First-principles data

With DFT-HSE06, we obtain for Ir2PdTa3 (P4/mmm) a formation energy of -0.61 eV/atom.
Calculations on VW3Se8 (P-6m2) (-1.6% biaxial strain in the (10-10) plane) with r²SCAN+D3(BJ) yield a density of states within about 0.4 eV of the Fermi level of 0.116 states/eV per atom, a spin polarisation near the Fermi level of -22.42 % and a largest spin moment on one atom of 1.055 μB.
Calculations on NiCoFeV (Pmmm) with DFT (LDA) yield a lowest optical phonon at the zone centre (negative if imaginary) of 197.8 cm⁻¹.
With DFT-PBEsol, we obtain for Co3Ti5 (P4/mmm) (at 9 GPa) a volume of 12.8 Å³/atom.
With r²SCAN+D3(BJ)+SOC, we obtain for GaAl4Zn3 (R-3m) a density of states within about 0.2 eV of the Fermi level of 0.330 states/eV per atom.
Calculations on Sn2BaO3 (C2/c) with DFT-r2SCAN yield a hole mass (harmonic mean over directions) of 0.731 m_e.
With r²SCAN-L, we obtain for AlW3 (P4/mmm) a volume of 15.7 Å³/atom.
With DFT-r2SCAN, we obtain for elpasolite VKCs2F6 a density of 4.230 g/cm³, a mean distance to the nearest neighbour of 2.264 Å, a lattice constant a of 9.036 Å and a mean distance from the V site to its 6 nearest neighbours of 1.951 Å. Experimentally, it has a density of 4.2 g/cm³ (elpasolite, powder) and a = 9.047 Å (elpasolite, powder diffraction).